{"compound": "Ni(CO)4/Si3H8 thermal ALD of NiSi2 (Ni(CO)4 dosed first) on Si-terminated NiSi2(111)", "system": "doses: 10 Pa for 2 s then 100 Pa for 10 s, with 5 s purges", "method": "a mean-field microkinetic model on rev-vdW-DF2 (worse than guessing on published processes)", "remark": "this model missed its lab check; growth from the precursor alone may be false; the model has no sink for the precursor's carbon, so any that stays limits growth; no growth of NiSi2, with solid SiO2 favoured; that may be false, as this functional puts deposition too far uphill", "net Ni growth per cycle (100 °C) [atoms/nm²]": 0.00, "net Si growth per cycle (100 °C) [atoms/nm²]": 0.00}
{"compound": "thermal ALD of NiSi on Ni/Si-terminated NiSi(111) from Ni(iPr-amd)2, then Si2H6", "system": "doses: 10 Pa for 2 s then 100 Pa for 10 s, with 5 s purges, iPr-amd: N,N'-diisopropylacetamidinate", "method": "a mean-field microkinetic model on optB88-vdW//rev-vdW-DF2 (worse than guessing on published processes)", "remark": "this model missed its lab check; growth from the precursor alone may be false; the precursor already loosens a ligand as it lands; the model has no sink for the precursor's carbon, so any that stays limits growth; no growth of NiSi, with solid C favoured; that may be false, as this functional puts deposition too far uphill", "net Ni growth per cycle (200 °C) [atoms/nm²]": 0.00, "net Si growth per cycle (200 °C) [atoms/nm²]": 0.00, "net Ni growth per cycle (400 °C) [atoms/nm²]": 0.020, "net Si growth per cycle (400 °C) [atoms/nm²]": 0.040}
{"compound": "thermal ALD of Ni2Si on Ni-terminated δ-Ni2Si(100) (axes b < a < c) from Ni(CH2CHCH2)Cp, then SiH4, then H2", "system": "doses: 10 Pa for 2 s then 100 Pa for 10 s then 100 Pa for 10 s, with 5 s purges", "method": "a mean-field microkinetic model on rev-vdW-DF2 (worse than guessing on published processes)", "remark": "this model missed its lab check; growth from the precursor alone may be false; the precursor already loosens a ligand as it lands; the model has no sink for the precursor's carbon, so any that stays limits growth; saturation is unsure, as dense layers rebuild the surface; self-limited growth, off the film's composition", "net Ni growth per cycle (400 °C) [atoms/nm²]": 2.4, "net Si growth per cycle (400 °C) [atoms/nm²]": 4.8}